[HISS] VRu3(0001) surface [#194], 4.2 Å film: calculated band gap = 0.00 eV
[hybrid DFT (HSE06)] TlHClBr(010) surface [#8], 12.5 Å film: calculated band gap = 4.36 eV